Calculated properties

Task: estimate the r2SCAN+U result for Br12Ce7Ir in R-3.
Answer: formation energy -1.98 eV/atom

Q: What does r2SCAN+rVV10 give for C4H10N8O6Sr in P-1?
A: The formation energy is -0.63 eV/atom.

Q: What does DFT-r2SCAN give for RhS6V3 in P-1?
A: The formation energy is -1.04 eV/atom.

Q: What does DFT-r2SCAN give for B6Nb2Ti in P6/mmm?
A: The formation energy is -0.89 eV/atom.

Task: estimate the r2SCAN+U result for F6InKMn in P-31c.
Answer: formation energy -2.93 eV/atom

Task: estimate the DFT-r2SCAN result for Au5Ge3Sr4 in Cm.
Answer: formation energy -0.76 eV/atom

Task: estimate the DFT-r2SCAN result for RhTa3W2 in P4/mmm.
Answer: formation energy -0.24 eV/atom

Q: What does DFT-r2SCAN give for AsRh5Sn in P4/mmm?
A: The formation energy is -0.31 eV/atom.

Q: What does r2SCAN+rVV10 give for Cs3Na2P3Sn in Cmce?
A: The formation energy is -0.57 eV/atom.

Q: What does DFT-r2SCAN give for HfN2Ta in Pbcm?
A: The formation energy is -1.54 eV/atom.

Task: estimate the DFT-r2SCAN result for LaMgPt2Ge2 in P-3m1.
Answer: formation energy -0.95 eV/atom

Task: estimate the DFT-r2SCAN result for Mo4Ta5 in I4/mmm.
Answer: formation energy -0.17 eV/atom